{"formula": "RbNa(IO₃)₂", "sg": "Pc", "xc": "r²SCAN", "volume [Å³ per atom]": 17.6}
{"formula": "TaSi", "sg": "Cmcm", "xc": "r²SCAN", "net magnetic moment [μB per atom]": 0.00}
{"formula": "Ga₄P₃SCl", "sg": "Pnma", "xc": "r2SCAN+D4, averaged at 300 K", "mean hole mass [mₑ]": 0.33}
{"formula": "LaIn₂Sn", "sg": "P4/mmm", "xc": "phonons alone in PBEsol, at 300 K", "mean free path of electrons at 300 K [nm]": 9.1}